Computed values

| Formula | Space group | System | Functional | Remark | Nearest-neighbour Zn–O distance, charge state +2 [Å] | off-center displacement of Zn (charge state +2) [Å] |
|---|---|---|---|---|---|---|
| cubic SrTiO3 | Pm-3m | Zn on Ti's site | DD-RSH-CAM | this charge state isn't settled | 1.93 | 0.21 |